DFT results

formula & space group & system & theory & remark & result \\
\hline
loss of one O atom from adsorbed HCHO to the Ir(211) surface, leaving CH$_2$* and O* & - & - & rev-vdW-DF2 & - & C-O distance in the transition state (breaking bond) 2.18 Å; magnitude of the transition state's imaginary frequency (rigid slab) 271 cm-1; net Bader charge on the adsorbate in the transition state -0.59 e; zero-point correction to the forward barrier -0.07 eV \\
gaseous Hf(SiH3)(OMe)3 & - & name: trimethoxo(silyl)hafnium & ωB97M-V//ωB97X-D3(BJ) & not checked against measurements & vertical ionization energy 8.74 eV; adiabatic ionization energy 7.99 eV \\
α-cristobalite SiO$_2$(101) surface with 4.9 single silanol groups per nm² & - & F atom (bonded to B; F-B 1.37 Å; one of 2 alike) of intact adsorbed BF3, coverage 0.61 × 10¹⁴ cm⁻² & PBEsol ΔSCF on r2SCAN+rVV10 geometries & not checked against measurements & core-level F 1s binding-energy shift (relative to F bonded to B in gaseous BF3) -2.52 eV \\
amorphous In-Ga-Zn oxide (In:Ga:Zn = 1:3:6) & - & 21 Ga atoms, defect-free, quenched sample 1 & r2SCAN meta-GGA & not checked against measurements; a learned potential made the glass & mean initial-state Ga 1s binding-energy shift (of the 18 bonded to 4 O, relative to the mean of all) -0.01 eV; mean initial-state Ga 1s binding-energy shift (of the 3 bonded to 5 O, relative to the mean of all) 0.08 eV \\
silicon vacancy close to the Si(001)/HfO$_2$ interface & - & Si region, 8.5 Å from its upper (001) boundary with HfO$_2$ (interface no. 1), 4 Si in the site's first coordination shell & HSE06 hybrid DFT & one site in one model & net spin moment (charge state +1) 1 μB; shortest distance across the vacancy, Si-Si (charge state +1) 3.05 Å; largest Hirshfeld spin of one atom, on Si (charge state +1) 0.47 μB \\
beta-silicon nitride & - & magnesium at the silicon position (MgSi), chemical potentials referenced to the elemental phases & HSE06 hybrid DFT & not converged with the cell's size; not checked against measurements & formation energy with Fermi level at valence band top (charge 0) 5.59 eV \\
PF2 adsorbed on Si-terminated MnP-type RhSi(011) (axes b < a < c) & - & - & RPBE//rev-vdW-DF2 & the same calculation in rev-vdW-DF2 missed its lab check & formation energy (against HF(g), PH3(g) and H2(g)) -1.02 eV \\
N in place of O at the 180° domain wall on (110) in polar orthorhombic (Pca21) Hf0.5Zr0.5O2 & - & with the tetragonal pattern reversed and the polar layers in register, cations ordered in planes that alternate along c, charge -1, defect at (0.25, 0.75, 0.25) of the non-polar parent's cell, 3-fold O site, one defect per 74 Å² of wall, wall moving with oxygen crossing the cation plane & PBEsol on r2SCAN+rVV10 geometries & not checked against measurements; depends on the cell's width & barrier for the same area of wall without the defect 0.256 eV \\
PtBaSi$_3$ & I4mm & crystal structure from r2SCAN & HSE06 + Boltzmann transport with a constant mean free path & the same calculation in r2SCAN missed its lab check & apparent carrier density from the size of the mean Hall coefficient at 295 K 3.68 ×10²² cm⁻³; Hall mobility at 295 K per nm of mean free path 1.01 cm²/(V s) \\
third transition state in the aqueous oxidation of the Ge-Si bond of Ge(OSiH3)(SiH3)2-SiH3 (a cluster model of SiGe under its native oxide) by H2O2 & - & 3 further explicit waters, etchant at 1 mol/L, multistep oxidation; at this point: Ge-O forms, O-O breaks and 2 H transfers & B3LYP-D4/C-PCM & - & Ge-Si distance (bond to the leaving group) 3.082 Å; magnitude of the imaginary frequency 45 cm-1; Ge-O distance (forming bond) 2.920 Å; angle between the forming bond and the bond to the leaving group 33 degrees \\
polar orthorhombic (Pca21) Hf0.5Zr0.5O2 with Cr on 6.25% of the cation sites and compensating vacancies on 1.56% of the O sites & - & stress-free, one quasi-random Hf15Zr15Cr2O63 cell, single domain, axis 1 the long one and 3 along the polarization as counted from fluorite & HSE06 hybrid DFT & not checked against measurements & piezoelectric constant d33 -2.5 pm/V; piezoelectric constant d31 -3.9 pm/V; piezoelectric constant d32 -1.4 pm/V; piezoelectric constant d15 -4.5 pm/V; piezoelectric constant d24 5.3 pm/V; piezoelectric constant d33,f of a clamped film (along c) -3.90 pm/V \\
gas-phase reaction WHCl4 → WCl3 + HCl & - & - & CCSD(T)//PBE0-D3(BJ) & not checked against measurements; a large T1 diagnostic; the program warned about an electronic state; the products need a change of spin & activation enthalpy at 298 K (one step) 180.3 kJ/mol \\